Simulation summary

Calculations on TaIrCu2Ni2 in Imm2 with GGA-PBEsol yield a formation energy of -0.22 eV per atom.
Calculations on TaNbC in Pmc2_1 with PET-OMat-S (machine-learned potential) yield a volume of 14.1 Å³ per atom.
Calculations on a nitrogen-for-oxygen substitution (NO) in Ba2TiMoO6 in I4/mmm (1-in-18 replacement) with HSE06 (remark: doubtful: the cell isn't fully relaxed) yield a substitution energy of 2.63 eV.
With r²SCAN, we obtain for a (11-20)-oriented Tl2MnSnCl6 surface in R-3 (slab thickness = 11.1 Å) (remark: not the ground state) a surface energy of 0.12 J/m².